Sr3PBr3 [Pm-3m]
functional: PBEsol+D3(BJ)-ATM
remark: doubtful
orientationally averaged electronic relative permittivity εr,∞: 5.013
polarization-averaged long-wavelength refractive index: 2.239

Sr3Ca3Ga4As8 [C2]
functional: PBEsol
remark: doubtful
orientationally averaged electronic relative permittivity εr,∞: 11.59
polarization-averaged long-wavelength refractive index: 3.405

B5P2AsBiSb [P1]
functional: r2SCAN
orientationally averaged electronic relative permittivity εr,∞: 11.02
polarization-averaged long-wavelength refractive index: 3.320

tin sesquioxide (Sn2O3) [R-3]
functional: r2SCAN
orientationally averaged electronic relative permittivity εr,∞: 4.097
polarization-averaged long-wavelength refractive index: 2.024
ne − no: -0.094

TiGeO4 [Cmmm]
functional: HLE16
orientationally averaged electronic relative permittivity εr,∞: 5.792
polarization-averaged long-wavelength refractive index: 2.407

Al3AsSb2 [I-4m2]
functional: HLE16
orientationally averaged electronic relative permittivity εr,∞: 9.341
polarization-averaged long-wavelength refractive index: 3.056

Ca2ThTeS3 [Amm2]
functional: r2SCAN
orientationally averaged electronic relative permittivity εr,∞: 5.340
polarization-averaged long-wavelength refractive index: 2.311

MgBe2ZnS4 [P-42m]
functional: PBEsol+U
orientationally averaged electronic relative permittivity εr,∞: 5.140
polarization-averaged long-wavelength refractive index: 2.267
ne − no: 0.013

KLu2TaO6 [C2/m]
functional: r²SCAN+D3(BJ)
orientationally averaged electronic relative permittivity εr,∞: 3.797
polarization-averaged long-wavelength refractive index: 1.948

titanium dioxide (TiO2) [C2/m]
functional: r²SCAN+D3(BJ)-ATM
orientationally averaged electronic relative permittivity εr,∞: 5.619
polarization-averaged long-wavelength refractive index: 2.370
observed: TiO2 (phase not stated): refractive index = 2.71 (polymorph); TiO2 (rutile, P42/mnm): electronic permittivity = 7.37 (weighted mean over directions)

Ca4Sc2Ga4O13 [I-42m]
functional: PBEsol
orientationally averaged electronic relative permittivity εr,∞: 3.126
polarization-averaged long-wavelength refractive index: 1.768
ne − no: -0.003

Na2LaBiS4 [P2/m]
functional: SOGGA
orientationally averaged electronic relative permittivity εr,∞: 6.699
polarization-averaged long-wavelength refractive index: 2.588

YLuF2Cl4 [C2]
functional: PBEsol
orientationally averaged electronic relative permittivity εr,∞: 3.609
polarization-averaged long-wavelength refractive index: 1.900

LiAgGa2Se4 [I-42m]
functional: r2SCAN
remark: doubtful
orientationally averaged electronic relative permittivity εr,∞: 6.390
polarization-averaged long-wavelength refractive index: 2.528

RbBiOTe [R3m]
functional: r2SCAN
remark: doubtful: differences from other cells or methods may come from unequal k-meshes, smearings or other settings
orientationally averaged electronic relative permittivity εr,∞: 8.753

Ca4Cl5F3 [Pm]
functional: r2SCAN
orientationally averaged electronic relative permittivity εr,∞: 2.845
polarization-averaged long-wavelength refractive index: 1.687

Ir4Sb3AsSe4 [R3]
functional: PBEsol
orientationally averaged electronic relative permittivity εr,∞: 18.23
polarization-averaged long-wavelength refractive index: 4.269

MgB2Se3S [Cm]
functional: PBEsol
orientationally averaged electronic relative permittivity εr,∞: 6.726
polarization-averaged long-wavelength refractive index: 2.593

Ba2H2AtCl [P4mm]
functional: PBEsol
orientationally averaged electronic relative permittivity εr,∞: 4.283
polarization-averaged long-wavelength refractive index: 2.070
ne − no: -0.038

BaGaNbO5 [C2/c]
functional: r²SCAN+D3(BJ)
orientationally averaged electronic relative permittivity εr,∞: 4.308
polarization-averaged long-wavelength refractive index: 2.075

BaLuO6Cl [P312]
functional: PBEsol
remark: doubtful
orientationally averaged electronic relative permittivity εr,∞: 3.973
polarization-averaged long-wavelength refractive index: 1.993

Ba3In2O6 [I4/mmm], (110)-plane biaxial strain: +2%
functional: r²SCAN+D3(BJ)-ATM
orientationally averaged electronic relative permittivity εr,∞: 4.231
polarization-averaged long-wavelength refractive index: 2.057

BaPBiO6 [P312], same cell size and shape as BaVBiO6
functional: r2SCAN
remark: doubtful
orientationally averaged electronic relative permittivity εr,∞: 4.488
polarization-averaged long-wavelength refractive index: 2.118

K2SrOsO6 [Fm-3m]
functional: PBEsol
remark: doubtful
orientationally averaged electronic relative permittivity εr,∞: 4.309
polarization-averaged long-wavelength refractive index: 2.076